hydroxylated α-cristobalite SiO2(101) (single silanols, 4.9 OH/nm²), band of the O-H stretch of OH bonded to Si (2 modes per cell) at the reacting site after the step O-SiMe3* + WF6 → O-WF5* + SiMe3F (earlier: SiMe3(NMe2) binds at O-H and loses NMe2 as HNMe2), 1.6 nm² surface cell by rev-vdW-DF2 (remark: the product may have lower forms) => mean length of the stretching bonds 0.972 Å